Simulation summary

We ran scalar-relativistic ωB97M-V on an isolated pair of neutral Ne and Ag atoms (lowest electronic state found, relative to the separate atoms) (remark: not checked against measurements) and found that its interaction energy at a separation of 0.5 Å is 932.4 eV, its interaction energy at a separation of 0.6 Å is 520.6 eV, its interaction energy at a separation of 0.7 Å is 308.4 eV, its interaction energy at a separation of 0.8 Å is 191.1 eV, its interaction energy at a separation of 0.9 Å is 121.9 eV and its interaction energy at a separation of 1 Å is 79.02 eV.
We ran scalar-relativistic MP2 on a neutral Ar atom interacting with a neutral Kr atom in vacuum (lowest-energy electronic solution found, vs. two non-interacting atoms) (remark: the same calculation in r2SCAN missed its lab check on noble gases' repulsion below 80 eV) and found that its interaction energy at a separation of 2.6 Å is 0.800 eV, its interaction energy at a separation of 2.8 Å is 0.369 eV, its interaction energy at a separation of 3 Å is 0.156 eV, its interaction energy at a separation of 3.25 Å is 0.040 eV and its interaction energy at a separation of 3.5 Å is -0.001 eV.
We ran scalar-relativistic r2SCAN on a neutral N atom interacting with a neutral Cd atom in vacuum (lowest-energy electronic solution found, vs. two non-interacting atoms) (remark: not checked against measurements) and found that its interaction energy at a separation of 1 Å is 51.07 eV, its interaction energy at a separation of 1.1 Å is 32.45 eV, its interaction energy at a separation of 1.2 Å is 20.55 eV, its interaction energy at a separation of 1.3 Å is 12.88 eV, its interaction energy at a separation of 1.4 Å is 7.929 eV and its interaction energy at a separation of 1.5 Å is 4.783 eV.
When a neutral C atom interacting with a neutral Mo atom in vacuum (lowest-energy electronic solution found, vs. two non-interacting atoms) is calculated with scalar-relativistic Hartree-Fock (remark: not checked against measurements), the interaction energy at a separation of 0.4 Å is 1008.2 eV, the interaction energy at a separation of 0.45 Å is 730.1 eV, the interaction energy at a separation of 0.5 Å is 542.5 eV, the interaction energy at a separation of 0.6 Å is 314.2 eV, the interaction energy at a separation of 0.7 Å is 184.6 eV and the interaction energy at a separation of 0.8 Å is 107.5 eV.
We ran scalar-relativistic MP2 on a neutral Cs atom interacting with a neutral Pb atom in vacuum (lowest-energy electronic solution found, vs. two non-interacting atoms) (remark: not checked against measurements; lacks spin-orbit coupling, which matters here) and found that its interaction energy at a separation of 1.2 Å is 173.4 eV, its interaction energy at a separation of 1.3 Å is 118.3 eV, its interaction energy at a separation of 1.4 Å is 82.09 eV, its interaction energy at a separation of 1.5 Å is 57.67 eV, its interaction energy at a separation of 1.6 Å is 40.82 eV and its interaction energy at a separation of 1.8 Å is 20.62 eV.
We ran scalar-relativistic LDA on a neutral H atom interacting with a neutral Ru atom in vacuum (lowest-energy electronic solution found, vs. two non-interacting atoms) (remark: not checked against measurements) and found that its interaction energy at a separation of 1.2 Å is -1.572 eV and its interaction energy at a separation of 1.3 Å is -2.646 eV.
We ran scalar-relativistic CCSD(T) on a neutral Ni atom interacting with a neutral Rb atom in vacuum (lowest-energy electronic solution found, vs. two non-interacting atoms) (remark: not checked against measurements) and found that its interaction energy at a separation of 0.35 Å is 4590.1 eV, its interaction energy at a separation of 0.4 Å is 3175.7 eV, its interaction energy at a separation of 0.45 Å is 2284.6 eV, its interaction energy at a separation of 0.5 Å is 1667.8 eV, its interaction energy at a separation of 0.6 Å is 934.3 eV and its interaction energy at a separation of 0.7 Å is 539.9 eV.
When a neutral Br atom interacting with a neutral Tc atom in vacuum (lowest-energy electronic solution found, vs. two non-interacting atoms) is calculated with scalar-relativistic PBE0 (remark: not checked against measurements), the interaction energy at a separation of 0.3 Å is 9368.6 eV, the interaction energy at a separation of 0.35 Å is 6244.3 eV, the interaction energy at a separation of 0.4 Å is 4371.7 eV, the interaction energy at a separation of 0.45 Å is 3175.1 eV, the interaction energy at a separation of 0.5 Å is 2267.4 eV and the interaction energy at a separation of 0.6 Å is 1218.1 eV.
We ran scalar-relativistic LDA on an isolated pair of neutral S and Ar atoms (lowest electronic state found, relative to the separate atoms) (remark: not checked against measurements) and found that its interaction energy at a separation of 1 Å is 79.48 eV, its interaction energy at a separation of 1.1 Å is 49.81 eV, its interaction energy at a separation of 1.2 Å is 30.99 eV, its interaction energy at a separation of 1.3 Å is 19.18 eV, its interaction energy at a separation of 1.4 Å is 11.80 eV and its interaction energy at a separation of 1.5 Å is 7.203 eV.
When a neutral Mn atom interacting with a neutral Se atom in vacuum (lowest-energy electronic solution found, vs. two non-interacting atoms) is calculated with scalar-relativistic CCSD(T) (remark: not checked against measurements), the interaction energy at a separation of 0.4 Å is 2716.0 eV, the interaction energy at a separation of 0.45 Å is 1892.1 eV, the interaction energy at a separation of 0.5 Å is 1362.8 eV, the interaction energy at a separation of 0.6 Å is 770.3 eV, the interaction energy at a separation of 0.7 Å is 463.3 eV and the interaction energy at a separation of 0.8 Å is 283.5 eV.
We ran scalar-relativistic r2SCAN on a neutral Sr atom interacting with a neutral Rh atom in vacuum (lowest-energy electronic solution found, vs. two non-interacting atoms) (remark: not checked against measurements) and found that its interaction energy at a separation of 1.3 Å is 41.85 eV, its interaction energy at a separation of 1.4 Å is 24.60 eV, its interaction energy at a separation of 1.5 Å is 13.69 eV, its interaction energy at a separation of 1.6 Å is 6.858 eV, its interaction energy at a separation of 1.8 Å is 0.220 eV and its interaction energy at a separation of 2 Å is -1.835 eV.
When an isolated pair of neutral O and Ne atoms (lowest electronic state found, relative to the separate atoms) is calculated with scalar-relativistic r2SCAN (remark: not checked against measurements), the interaction energy at a separation of 2.2 Å is 0.100 eV, the interaction energy at a separation of 2.4 Å is 0.025 eV and the interaction energy at a separation of 2.6 Å is -0.001 eV.
We ran scalar-relativistic LDA on a neutral Ar atom interacting with a neutral K atom in vacuum (lowest-energy electronic solution found, vs. two non-interacting atoms) (remark: not checked against measurements) and found that its interaction energy at a separation of 0.45 Å is 1064.0 eV, its interaction energy at a separation of 0.5 Å is 805.9 eV, its interaction energy at a separation of 0.6 Å is 495.3 eV, its interaction energy at a separation of 0.7 Å is 326.3 eV, its interaction energy at a separation of 0.8 Å is 214.2 eV and its interaction energy at a separation of 0.9 Å is 139.0 eV.
We ran scalar-relativistic MP2 on a neutral Y atom interacting with a neutral Zr atom in vacuum (lowest-energy electronic solution found, vs. two non-interacting atoms) (remark: not checked against measurements) and found that its interaction energy at a separation of 1 Å is 201.4 eV, its interaction energy at a separation of 1.1 Å is 130.8 eV, its interaction energy at a separation of 1.2 Å is 84.71 eV, its interaction energy at a separation of 1.3 Å is 54.86 eV, its interaction energy at a separation of 1.4 Å is 35.06 eV and its interaction energy at a separation of 1.5 Å is 21.88 eV.
We ran scalar-relativistic CCSD(T) on a neutral Cu atom interacting with a neutral I atom in vacuum (lowest-energy electronic solution found, vs. two non-interacting atoms) (remark: not checked against measurements) and found that its interaction energy at a separation of 1.1 Å is 97.79 eV, its interaction energy at a separation of 1.2 Å is 60.54 eV, its interaction energy at a separation of 1.3 Å is 37.56 eV, its interaction energy at a separation of 1.4 Å is 23.00 eV, its interaction energy at a separation of 1.5 Å is 13.56 eV and its interaction energy at a separation of 1.6 Å is 7.379 eV.
When an isolated pair of neutral Cu and Sb atoms (lowest electronic state found, relative to the separate atoms) is calculated with scalar-relativistic Hartree-Fock (remark: not checked against measurements), the interaction energy at a separation of 2.2 Å is 0.278 eV.
When an isolated pair of neutral O and F atoms (lowest electronic state found, relative to the separate atoms) is calculated with scalar-relativistic PBE0 (remark: not checked against measurements; the basis may hold a barely bound electron too tightly), the interaction energy at a separation of 0.7 Å is 47.63 eV.
When a neutral S atom interacting with a neutral Au atom in vacuum (lowest-energy electronic solution found, vs. two non-interacting atoms) is calculated with scalar-relativistic PBE0 (remark: not checked against measurements), the interaction energy at a separation of 0.3 Å is 7413.1 eV, the interaction energy at a separation of 0.35 Å is 4984.0 eV, the interaction energy at a separation of 0.4 Å is 3461.2 eV, the interaction energy at a separation of 0.45 Å is 2452.2 eV, the interaction energy at a separation of 0.5 Å is 1774.4 eV and the interaction energy at a separation of 0.6 Å is 991.9 eV.
When a neutral Zr atom interacting with a neutral Xe atom in vacuum (lowest-energy electronic solution found, vs. two non-interacting atoms) is calculated with scalar-relativistic LDA (remark: not checked against measurements), the interaction energy at a separation of 0.8 Å is 626.4 eV, the interaction energy at a separation of 0.9 Å is 402.6 eV, the interaction energy at a separation of 1 Å is 269.8 eV, the interaction energy at a separation of 1.1 Å is 184.4 eV, the interaction energy at a separation of 1.2 Å is 127.0 eV and the interaction energy at a separation of 1.3 Å is 88.95 eV.
We ran scalar-relativistic PBE0 on a neutral Xe atom interacting with a neutral Os atom in vacuum (lowest-energy electronic solution found, vs. two non-interacting atoms) (remark: not checked against measurements) and found that its interaction energy at a separation of 0.9 Å is 515.8 eV, its interaction energy at a separation of 1 Å is 328.8 eV and its interaction energy at a separation of 1.1 Å is 212.7 eV.
We ran scalar-relativistic ωB97M-V on a neutral Sr atom interacting with a neutral Re atom in vacuum (lowest-energy electronic solution found, vs. two non-interacting atoms) (remark: not checked against measurements; lacks spin-orbit coupling, which matters here) and found that its interaction energy at a separation of 1.1 Å is 144.6 eV, its interaction energy at a separation of 1.2 Å is 92.44 eV, its interaction energy at a separation of 1.3 Å is 59.71 eV, its interaction energy at a separation of 1.4 Å is 38.29 eV, its interaction energy at a separation of 1.5 Å is 24.47 eV and its interaction energy at a separation of 1.6 Å is 15.63 eV.
When a neutral Ti atom interacting with a neutral Cr atom in vacuum (lowest-energy electronic solution found, vs. two non-interacting atoms) is calculated with scalar-relativistic ωB97M-V (remark: not checked against measurements), the interaction energy at a separation of 1.8 Å is 0.332 eV.
When a neutral Ga atom interacting with a neutral Ba atom in vacuum (lowest-energy electronic solution found, vs. two non-interacting atoms) is calculated with scalar-relativistic CCSD(T) (remark: not checked against measurements), the interaction energy at a separation of 0.9 Å is 302.5 eV, the interaction energy at a separation of 1 Å is 192.5 eV, the interaction energy at a separation of 1.1 Å is 127.4 eV, the interaction energy at a separation of 1.2 Å is 86.60 eV, the interaction energy at a separation of 1.3 Å is 59.75 eV and the interaction energy at a separation of 1.4 Å is 41.52 eV.
When a neutral Rh atom interacting with a neutral Re atom in vacuum (lowest-energy electronic solution found, vs. two non-interacting atoms) is calculated with scalar-relativistic Hartree-Fock (remark: not checked against measurements), the interaction energy at a separation of 0.9 Å is 395.0 eV and the interaction energy at a separation of 1 Å is 236.8 eV.
When a neutral Be atom interacting with a neutral Nb atom in vacuum (lowest-energy electronic solution found, vs. two non-interacting atoms) is calculated with scalar-relativistic MP2 (remark: not checked against measurements), the interaction energy at a separation of 1.4 Å is 5.936 eV, the interaction energy at a separation of 1.5 Å is 4.014 eV, the interaction energy at a separation of 1.6 Å is 2.794 eV, the interaction energy at a separation of 1.8 Å is 0.731 eV, the interaction energy at a separation of 2 Å is -0.349 eV and the interaction energy at a separation of 2.2 Å is -0.843 eV.
We ran scalar-relativistic CCSD(T) on a neutral Na atom interacting with a neutral I atom in vacuum (lowest-energy electronic solution found, vs. two non-interacting atoms) (remark: not checked against measurements) and found that its interaction energy at a separation of 2 Å is -0.266 eV and its interaction energy at a separation of 2.2 Å is -2.064 eV.
We ran scalar-relativistic ωB97M-V on a neutral C atom interacting with a neutral V atom in vacuum (lowest-energy electronic solution found, vs. two non-interacting atoms) (remark: not checked against measurements) and found that its interaction energy at a separation of 1.4 Å is -2.923 eV.
We ran scalar-relativistic PBE0 on an isolated pair of neutral F and Fe atoms (lowest electronic state found, relative to the separate atoms) (remark: not checked against measurements) and found that its interaction energy at a separation of 0.9 Å is 48.28 eV, its interaction energy at a separation of 1 Å is 28.25 eV, its interaction energy at a separation of 1.1 Å is 14.84 eV, its interaction energy at a separation of 1.2 Å is 6.325 eV, its interaction energy at a separation of 1.3 Å is 1.228 eV and its interaction energy at a separation of 1.4 Å is -1.727 eV.
When a neutral Mo atom interacting with a neutral Xe atom in vacuum (lowest-energy electronic solution found, vs. two non-interacting atoms) is calculated with scalar-relativistic ωB97M-V (remark: not checked against measurements), the interaction energy at a separation of 0.8 Å is 651.2 eV, the interaction energy at a separation of 0.9 Å is 418.5 eV, the interaction energy at a separation of 1 Å is 277.7 eV, the interaction energy at a separation of 1.1 Å is 187.2 eV, the interaction energy at a separation of 1.2 Å is 127.1 eV and the interaction energy at a separation of 1.3 Å is 87.97 eV.
We ran scalar-relativistic Hartree-Fock on a neutral Ru atom interacting with a neutral Xe atom in vacuum (lowest-energy electronic solution found, vs. two non-interacting atoms) (remark: not checked against measurements) and found that its interaction energy at a separation of 0.8 Å is 676.4 eV, its interaction energy at a separation of 0.9 Å is 431.8 eV, its interaction energy at a separation of 1 Å is 283.1 eV, its interaction energy at a separation of 1.1 Å is 186.8 eV, its interaction energy at a separation of 1.2 Å is 124.5 eV and its interaction energy at a separation of 1.3 Å is 83.93 eV.
When an isolated pair of neutral Sb and Te atoms (lowest electronic state found, relative to the separate atoms) is calculated with scalar-relativistic ωB97M-V (remark: not checked against measurements), the interaction energy at a separation of 2.4 Å is -2.308 eV.
We ran scalar-relativistic PBE0 on an isolated pair of neutral Ag and Bi atoms (lowest electronic state found, relative to the separate atoms) (remark: not checked against measurements) and found that its interaction energy at a separation of 0.9 Å is 524.6 eV, its interaction energy at a separation of 1 Å is 334.5 eV and its interaction energy at a separation of 1.1 Å is 217.7 eV.